First-principles data

1. Co3Ni3Sn4Te2S2 [Cm]: r²SCAN energy of formation -0.12 eV/atom
2. ZrHfSe₄ [P2₁/m, No. 11], isolated sheet, 1 layer thick: PET-MAD-S 1.6+D3(BJ) (machine-learned potential) cleavage energy 0.34 J/m2
3. willemite-II Si3N4 [I-43d], neutral N vacancy, 28-atom cell, N-rich: MACE-MPA-0+D3(BJ) (machine-learned potential) defect formation energy 4.63 eV
4. Cu2ZnSnSSe3 [P1]: GGA-PBEsol volume 21.8 Å³/atom